1. ZrHfBaSrO6 (space group P4/mmm, tetragonal), 2 + 2 superlattice: MACE-MPA-0 (machine-learned potential) formation energy -3.44 eV/atom
2. Al2ScYN4 (space group Cm, monoclinic): GGA-PBEsol (remark: doubtful: it includes the strain energy of another functional's geometry) formation energy -1.67 eV/atom
3. NaBiTeSe (space group P3m1), 1 + 1 superlattice: r2SCAN meta-GGA formation energy -0.55 eV/atom
4. SnPdCuAg (space group Pm, monoclinic): GGA-PBE (remark: doubtful: it includes the strain energy of another functional's geometry) formation energy -0.13 eV/atom
5. InAlTi6C2 (space group P4/mmm, tetragonal), 1 + 1 superlattice: DFT-LDA (remark: doubtful: it includes the strain energy of another functional's geometry) formation energy -0.65 eV/atom
6. cubic cesium lead tribromide (space group Pm-3m, cubic): PBE+D3(BJ) (remark: doubtful: it includes the strain energy of another functional's geometry) formation energy -1.50 eV/atom
7. Sn2Zr2S4SeTe3 (space group Cm, monoclinic), 1 + 1 superlattice: r2SCAN meta-GGA (remark: doubtful: it includes the strain energy of another functional's geometry) formation energy -0.89 eV/atom
8. ordered InP0.5Sb0.5 (space group P-4m2, tetragonal): SCAN (remark: doubtful: it includes the strain energy of another functional's geometry) formation energy -0.21 eV/atom
9. SrCaH4 (space group P4/mmm), 1 + 1 superlattice: GGA-PBEsol formation energy -0.55 eV/atom
10. VHfO4 (space group P-42_1m, tetragonal), 2 + 2 superlattice: GGA-PBEsol formation energy -2.99 eV/atom
11. ordered Zr0.5Ti0.5S2 (space group P-3m1, trigonal): DFT-LDA formation energy -1.63 eV/atom
12. Sn2Cs2IBrCl4 (space group P4/mmm, tetragonal), 1 + 1 superlattice: PET-MAD-S 1.6 (machine-learned potential) formation energy -1.54 eV/atom